First-principles data

CoPtNi2Si4 (space group Amm2), Amm2 order with 60% unlike pairs | SevenNet-0 (machine-learned potential) (remark: doubtful: it relaxed to a cell whose proportions differ from the given one's by over 8%) | maximum zone-centre phonon frequency ω_max of the modelled cell 385.5 cm⁻¹
Ag2CuAsS4 (space group Ama2) | MACE-MPA-0 (machine-learned potential) | maximum zone-centre phonon frequency ω_max of the modelled cell 313.5 cm⁻¹ | total energy with respect to the I-4-ordered phase 83.09 meV atom⁻¹
HfMnRhFe (space group P-42m) | SevenNet-l3i5 (machine-learned potential) | maximum zone-centre phonon frequency ω_max of the modelled cell 243.0 cm⁻¹ | total energy with respect to the F-43m-ordered phase -38.95 meV atom⁻¹
MgAg2SiTeSe3 (space group Cc) | PET-OMAD-S (machine-learned potential) | maximum zone-centre phonon frequency ω_max of the modelled cell 361.3 cm⁻¹ | energy relative to the Cm ordering with 67% unlike pairs 126.5 meV atom⁻¹
Ag2SbGaTe4 (space group Ama2) | PET-MAD-S 1.6 (machine-learned potential) | maximum zone-centre phonon frequency ω_max of the modelled cell 219.6 cm⁻¹ | total energy with respect to the Fmm2-ordered phase 36.48 meV atom⁻¹
Mg4SSe2Te (space group Aem2) | N12 | maximum zone-centre phonon frequency ω_max of the modelled cell 323.0 cm⁻¹ | median optical transition energy 5.924 eV | total energy with respect to the I-42m-ordered phase 6.371 meV atom⁻¹
BeSiN2 (space group Pca21) | GGA-PBEsol | maximum zone-centre phonon frequency ω_max of the modelled cell 1011 cm⁻¹ | total energy with respect to the Pna21-ordered phase 112.0 meV atom⁻¹
AlGaB4 (space group C2/m) | SevenNet-l3i5 (machine-learned potential) | maximum zone-centre phonon frequency ω_max of the modelled cell 888.1 cm⁻¹ | total energy with respect to the Immm-ordered phase -2.413 meV atom⁻¹
CaMoO3 (space group I4/mcm) | PET-MAD-S 1.6 (machine-learned potential) | maximum zone-centre phonon frequency ω_max of the modelled cell 672.8 cm⁻¹
Au3AgIn3Sb2 (space group C2221) | PET-OMAD-S (machine-learned potential) | maximum zone-centre phonon frequency ω_max of the modelled cell 163.5 cm⁻¹ | total energy with respect to the I-4m2-ordered phase -7.705 meV atom⁻¹
Cu2MnHfS4 (space group Fmm2) | SevenNet-0+D3(BJ) (machine-learned potential) | maximum zone-centre phonon frequency ω_max of the modelled cell 365.5 cm⁻¹
CrAg2 (space group I4/mmm) | PET-OMat-S (machine-learned potential) | maximum zone-centre phonon frequency ω_max of the modelled cell 185.0 cm⁻¹
Pd2CuGe (space group Pmmn) | PET-OMat-S (machine-learned potential) | maximum zone-centre phonon frequency ω_max of the modelled cell 203.7 cm⁻¹
TiNiAl4 (space group I212121) | MEAM (force field) | maximum zone-centre phonon frequency ω_max of the modelled cell 432.0 cm⁻¹ | total energy with respect to the F222-ordered phase -59.95 meV atom⁻¹
Al2TeSe (space group Ima2) | PET-MAD-S 1.6 (machine-learned potential) (remark: doubtful: it relaxed to a cell whose proportions differ from the given one's by over 8%) | maximum zone-centre phonon frequency ω_max of the modelled cell 407.1 cm⁻¹
MgMnCo2 (space group R-3m) | r²SCAN (remark: doubtful) | maximum zone-centre phonon frequency ω_max of the modelled cell 354.6 cm⁻¹ | highest spin magnetic moment among all atomic sites 3.445 Bohr magnetons
Os5Sn2Si (space group I4/mmm) | PET-OMat-S (machine-learned potential) | maximum zone-centre phonon frequency ω_max of the modelled cell 295.4 cm⁻¹
LaCu2BiO2Te2 (space group Cm) | SevenNet-0 (machine-learned potential) | maximum zone-centre phonon frequency ω_max of the modelled cell 404.7 cm⁻¹ | total energy with respect to the P4mm-ordered phase -2.638 meV atom⁻¹
Pb2CdSnTe4 (space group I4/mmm) | PET-MAD-S 1.6 (machine-learned potential) | maximum zone-centre phonon frequency ω_max of the modelled cell 110.5 cm⁻¹ | energy relative to the P4mm ordering with 29% unlike pairs 1.348 meV atom⁻¹
Mn2Ag2AsS6 (space group C2/c) | MACE-MPA-0 (machine-learned potential) | maximum zone-centre phonon frequency ω_max of the modelled cell 306.7 cm⁻¹